DFT results

Ni2Co3Y (P6/mmm) by r2SCAN meta-GGA => net magnetic moment μ 0.9 μB/atom
HfVSe2S2 (P-3m1), 2 + 2 superlattice by r2SCAN+rVV10 => net magnetic moment μ 0.2 μB/atom